Computed values

Ba2Se3 (001) (P-1), 13.0 Å film by PBEsol -> specific surface energy 0.27 J/m^2
HfPt3Pd4 (100) (Immm), 9.8 Å film by r2SCAN -> average distance from each atom to its closest neighbor 2.735 Å, slab thickness between the outermost nuclei 7.897 Å, shortest interatomic distance 2.681 Å
Pd8AgGa2 (C2/m), (110) surface, 11.4 Å film by r2SCAN -> average distance from each atom to its closest neighbor 2.540 Å, slab thickness between the outermost nuclei 10.95 Å, shortest interatomic distance 2.454 Å
titanium orthosilicate (F-43m) by PBEsol+DMFT -> largest screened d-shell local moment in the paramagnetic phase 0.000 Bohr magnetons, largest equal-time local magnetic moment of any d shell 1.203 Bohr magnetons
NiPdTl12 (I4/mmm) by PBEsol -> volume per atom 26.1 A^3/atom
molybdenum ditelluride (P-6m2), 2D sheet, 2 layers by GLLB-SC -> orientationally averaged effective hole mass (harmonic average) 0.628 m0
PtPd3 (P-6m2), gold substituting for platinum, 11.1% Au by mBEEF -> DOS within ~0.4 eV of EF 1.630 states/eV per atom
Y2FeGa6 (111) (Fm-3m), 9.9 Å film by r2SCAN -> work function Φ 4.27 eV
MoReS3Se (P2/m), sheet, 2 layers by r2SCAN+D3(BJ) -> DOS within ~0.2 eV of EF 0.495 states/eV per atom
Ge9Si (I-4), neutral hydrogen in an interstitial position, 40-atom cell, Si-rich by r2SCAN+D3(BJ)-ATM (remark: doubtful) -> defect formation enthalpy ΔHf 1.63 eV
V6WO12 (R-3), (11-20) surface, 8.9 Å film by HSE06 -> ionization potential 4.41 eV
BaSrRu2O6 (100) (I-42m), 8.3 Å film by PBEsol -> magnetic moment per atom 0.29 Bohr magnetons per atom